Compound & Space group & System & Theory & Remark & Result \\
\hline
Sc₆AsS₃ & C2/m & (101̄) facet & DFT-r2SCAN & - & vacuum work function 3.18 eV \\
CdBeSe₂ & Pna2₁ & - & an independent-particle absorption spectrum (r²SCAN, shifted to HSE06's gap) & - & Abbe number (νd) 12.5; static birefringence Δn (IPA) 0.055; spread of the absorption onset energy E_onset between polarisations 0.11 eV; long-wavelength refractive index (IPA) 2.43; independent-particle electronic dielectric constant 5.93; theoretical absorption onset offset E_onset − Eg 0.07 eV \\
Ba₂PbCeO₆ & R3̄ & - & DFT-HSE06 & - & theoretical bandgap energy 3.73 eV \\
VSbO4 & Pbcn & (010) surface & r²SCAN+rVV10 & perhaps lowered by a distortion & surface energy 0.31 J/m^2 \\
stannite-type Cu₂CdSiTe₄ & - & temperature: 600, carriers: electrons, doping: 19 & phonons at Γ and the response to a field (r²SCAN+rVV10) & - & static dielectric constant εs (AMSET input) 12.5; effective polar phonon frequency in energy units 20 meV \\
Nb₃Pd & Cmmm & - & DFT-PBEsol & - & net magnetization 0.00 μB/atom \\
PuFeAl & C2/m & - & DFT-r2SCAN & - & rigidity modulus 46 GPa; E-modulus 116 GPa \\
CsNbS₅ & P2₁/c & - & r²SCANh & - & formation energy from the elements -1.00 eV atom⁻¹ \\